[rev-vdW-DF2] Ge in place of one Co atom 4.0 Å below the ferromagnetic Co(0001) surface (remark: this method missed its lab check on pure metals): Ge_Co defect formation energy (μ_Ge from solid Ge, μ_Co from ferromagnetic bulk Co) = -0.25 eV
[PBE0-D3(BJ)] gaseous InMe3(py), py: pyridine: interatomic distance between the central indium atom and the carbon atom of the ligand = 2.177 Å, interatomic distance between the central indium atom and the nitrogen atom of the ligand = 2.402 Å, IAO charge on the central In = 0.92 e, q_Bader(In), central atom = 1.29 e
[r²SCAN] filled beta-Mn-type Pt2Mo3N, r2SCAN-optimized geometry: ρλ at constant λ = 70.0 ×10⁻¹⁶ Ω m²
[RPBE//r²SCAN+rVV10] F-terminated m-ZrO2(-111) (18.0 F nm⁻²), reaction Zr* + F* + SiH4(g) → ZrH* + SiH3F(g) at a top Zr atom (originally bonded to already come out onto the surface, 6.4 Å from its site, and has 6 F), on a reconstructed surface, cell area 1.33 nm² (remark: not checked against measurements; includes a rearrangement of the surface; the surface has many rebuilt forms, and lower ones may exist; the surface is metastable, as it has a lower form): reaction energy of the ligand's uptake = 2.53 eV
[transition-state theory on optB88-vdW//r²SCAN+rVV10] clean TiN (100) facet, reaction RuCp2 → C10H9Ru* + H* (by C-H scission, on the surface's metal atoms; RuCp2 = bis(cyclopentadienyl)ruthenium) at a full inhibitor layer of pyridine (bound by pyridine → C5H4N* + ½ H2; 4.5 per nm²), 1.78 nm² slab cell, gas phase at 10 Pa (remark: not checked against measurements; from a constrained structure, not a true saddle; other bonds change too; the final products' energy is unknown; with estimated vibrations): common logarithm of the net per-site reaction rate in s⁻¹ at 150 °C, competition from other reactions ignored = -46.3, common logarithm of the net per-site reaction rate in s⁻¹ at 250 °C, competition from other reactions ignored = -37.4, common logarithm of the net per-site reaction rate in s⁻¹ at 350 °C, competition from other reactions ignored = -31.3
[LAK ΔSCF on r²SCAN geometries] a-InZnO (In:Zn = 2:1), O atom (of a hydroxyl; neighbours In at 2.18 Å (which has 5 O), In at 2.30 Å (6 O), In at 2.63 Å (6 O); H at 0.978 Å; 0.98 Å from the defect) at interstitial H (charge +1; as a hydroxyl; nearest metals Zn at 2.7 Å, In at 2.7 Å, In at 2.9 Å, Zn at 3.0 Å and In at 3.2 Å) (remark: a learned potential made the glass; without the cell's charged background, about 0.2 eV higher per unit of positive charge): O 1s core-level binding energy shift relative to the O average in the defect-free film = 1.58 eV
[r²SCAN+rVV10//rev-vdW-DF2] sublimation of crystalline Mo2Cl10 as intact molecules, molecular solid, space group: C2/m, formula units per primitive cell: 3 (remark: the same calculation in rev-vdW-DF2 missed its lab check on differences between like compounds; the crystal's electronic state is unsure): static sublimation energy without vibrational contributions = 132.2 kJ mol⁻¹, enthalpy change on sublimation at 298 K = 127.4 kJ mol⁻¹
[BEEF-vdW on rescaled rev-vdW-DF2 geometries] Ta in place of one Ti atom 1.0 Å below the Si-terminated C54-TiSi2(111) surface, axes a < b < c (remark: the same calculation in rev-vdW-DF2 missed its lab check on pure metals; the clean surface is partly reconstructed): substitution energy E_sub (Ta on the Ti site, elemental solid reference states) = 0.46 eV, E_seg (vs. equivalent site 4.7 Å deep, negative when this site is preferred) = 0.20 eV
[r²SCAN+rVV10] clean Si(001)-(2×1) with its surface layer replaced by Ge, reaction Si2H6(g) → SiH3* + SiH3* (dissociative adsorption; the two halves go to neighbouring atoms of two dimers in one row) at whichever two nearby dimer atoms give the lowest path (bare Ge and bare Ge), 2.36 nm² surface cell: ΔZPE‡ (transition state minus adsorbed state) = -0.03 eV, ZPE(TS) − ZPE(separated reactants) = -0.02 eV, change in zero-point energy on adsorption, before reaction = 0.02 eV, difference in zero-point energy between the product and the separated reactants (product minus reactants) = 0.05 eV
[r²SCAN+rVV10] bare Mo(110), reaction MoOCl4 → MoOCl3* + Cl* at a full inhibitor layer of aniline (bound by aniline → C6H6N* + ½ H2; 2.6 per nm²), less one molecule per cell,, 1.54 nm² cell: shorter forming-or-breaking Mo-Cl distance at the TS = 2.77 Å, max of the two reacting Mo-Cl distances at the TS = 2.88 Å, Mo–Mo distance at the reaction center in the transition-state structure = 2.70 Å
[binary-encounter-Bethe (BEB) theory on Hartree-Fock orbitals with an ωB97M-V threshold] gaseous MoO2Br2, name: dibromodioxomolybdenum (remark: not checked against measurements; Hartree-Fock's electronic state may differ from DFT's): σ_ion (total, electron impact, 12 eV) = 0.0937 Å², σ_ion (total, electron impact, 15 eV) = 1.28 Å², σ_ion (total, electron impact, 20 eV) = 4.22 Å², σ_ion (total, electron impact, 30 eV) = 8.39 Å², σ_ion (total, electron impact, 50 eV) = 11.9 Å², σ_ion (total, electron impact, 70 eV) = 12.7 Å²
[r²SCAN+SOC] CaCu5-type Cu5Sr (remark: not checked against measurements): squared Drude plasma frequency (ħω_p)² along a = 23.7 eV², squared Drude plasma frequency (ħω_p)² along c = 56.2 eV²